crystal, symmetry, functional, energy of formation [eV/atom]
Cs₂LiAlF₆, #166, r2SCAN, -3.44